Computed values

At the GGA-PBE level, Heusler Co2FeIn in Fm-3m, cubic (remark: doubtful) shows a density of states within about 0.2 eV of the Fermi level of 0.343 states/eV per atom and a spin polarisation near the Fermi level of 19.25 %.

At the rSCAN level, Sn2ZnTe3 in P-3m1 (remark: doubtful) shows a density of states within about 0.2 eV of the Fermi level of 0.156 states/eV per atom.